## NbAlBa2O6 (space group Fm-3m, #225), uniaxial strain ∥ [111]: +2%
DFT (PBEsol) results
total (electronic + ionic) dielectric constant: 28.7

## Cs2TlCl3 (space group Immm), -0.75% biaxial strain in the (001) plane
r2SCAN meta-GGA results
V/N: 39.2 A^3/atom

## CrWV2Ta2 (space group P4mm, #99)
DFT-LDA results
ΔEf: -0.01 eV per atom

## SnTi2Sr3O9 (space group P-3m1, #164), uniaxial strain ∥ [11-20]: -1.2%
r²SCAN+rVV10 results
V/N: 12.2 A^3/atom

## MgEu4Ba (space group P4/mmm, #123)
DFT (PBEsol) results
second-order elastic constant C13: 12.99 GPa
second-order elastic constant C33: 22.19 GPa
second-order elastic constant C44: 17.27 GPa
highest spin magnetic moment among all atomic sites: 7.303 μ_B
Poisson's ratio (Voigt–Reuss–Hill average): 0.214
polycrystalline longitudinal sound velocity: 2.377 km/s

## InSc3O6 (space group R-3, #148)
TM results
theoretical energy gap: 3.88 eV

## InCu4La (space group Cmmm, #65)
r²SCAN+SOC results
ΔEf: -0.22 eV per atom

## AlYO3 (space group Pnma, #62), uniaxial strain ∥ [100]: +2.4%
DFT (PBEsol) results
total (electronic + ionic) dielectric constant: 17.1
measured: unstrained AlYO3 (Pnma): static permittivity = 16 (300 K, at 10 GHz)

## CdAuCuGeS3Te (space group P1, #1), P = 4 GPa
DFT (PBEsol) results
remark: without LO-TO splitting
ω_max(Γ): 381 cm-1

## Hf2CuNi (space group Amm2), on the lattice of Hf2PtNi
DFT (PBEsol) results
density of states within about 0.2 eV of the Fermi energy: 1.044 states/eV per atom
⟨vF⟩: 2.196 10⁵ m/s
free-carrier plasma energy averaged over all directions: 2.724 eV
product of resistivity and electron mean free path, averaged over directions: 17.24 10⁻¹⁶ Ω m²

## Pb5Mg2S5Se2 (space group R3m)
r2SCAN meta-GGA results
lowest ω_opt(Γ) (< 0 if imaginary): 26.43 cm-1
mean κ_lat (T = 300 K): 1.002 W m-1 K-1
in-plane (⊥ c) lattice thermal conductivity at room temperature: 1.029 W m-1 K-1
c-axis lattice thermal conductivity at room temperature: 0.948 W m-1 K-1
directionally averaged lattice thermal conductivity at room temperature without isotope scattering: 1.003 W m-1 K-1

## TiMo2Co (space group Imm2)
HSE06 hybrid DFT results
ΔEf: -0.06 eV per atom

## Cu7Ir (space group P4/mmm, #123)
HSE06 hybrid DFT results
V/N: 12.2 A^3/atom

## Hg3Sb2Cl2 (space group P-1, #2)
DFT-LDA results
ΔEf: -0.32 eV per atom

## ZnNa4As2 (space group R-3m, #166), ε_biax = -2.4% in the (0001) plane
r²SCAN0 results
theoretical lowest direct bandgap: 2.257 eV

## AlInPAs (space group R3m, #160)
HSE06 hybrid DFT results
theoretical lowest direct bandgap: 2.045 eV